Computed values

the Σ51 (1 1 10)[1-10] symmetric tilt grain boundary in bcc Nb by r2SCAN => shortest Nb-Nb contact 2.57 Å